DFT results

Crystal & Symmetry & Method & Formation energy from the elements [eV per atom] \\
\hline
tetragonal tantalum cobalt phosphide Ta4CoP & P4/mcc & DFT (r2SCAN) & -0.5 \\